intermetallic Mg2Ni2In [C2/c] / r2SCAN / R at λ = 450 nm: 55 % / R at λ = 550 nm: 57 % / R at λ = 633 nm: 61 % / R at λ = 650 nm: 61 %
intermetallic MgAu4Ga [Cmmm] / r2SCAN / absorption cross section per particle volume (C_abs/V) for a small sphere immersed in water, 400 to 700 nm: 19 μm²/μm³ / absorption cross section per particle volume (C_abs/V) for a small sphere immersed in water, 700 to 1350 nm: 2.8 μm²/μm³
CuAlGe2S6 [C2/c] / r2SCAN / average Bader volume of Cu: 14.2 Å³ / average Bader volume of Al: 5.4 Å³ / average Bader volume of Ge: 13.3 Å³ / average Bader volume of S: 29.2 Å³
NaBaAlS3 (sodium barium aluminum sulfide) [Pnma] / r2SCAN / average Bader volume of Na: 10.0 Å³ / average Bader volume of Ba: 26.9 Å³ / average Bader volume of Al: 5.1 Å³ / average Bader volume of S: 36.1 Å³
La4Co3MnO12 (lanthanum cobalt manganese oxide) [P-1] / HSE06 (remark: In HSE06's run a moment on Co fell from 1.60 to 0.13 μB. In many like cases that we examined, a state that kept its moment lay lower in HSE06, so this gap may be a higher state's, and far off) / magnitude of the largest Co magnetic moment within atomic spheres: 3.07 μ_B / magnitude of the largest Mn magnetic moment within atomic spheres: 2.74 μ_B / magnitude of the largest O magnetic moment within atomic spheres: 0.14 μ_B
RaGdAgS3 (radium gadolinium silver sulfide) [C2/m] / r²SCAN+rVV10 / ΔEf: -1.83 eV/atom
BiWO4 (bismuth tungsten oxide) [Cmcm] / r²SCAN+U / D(EF): 0.082 per eV per atom
intermetallic Ni14PtSn [Amm2] / r2SCAN / N(EF) including spin-orbit coupling: 0.99 per eV per atom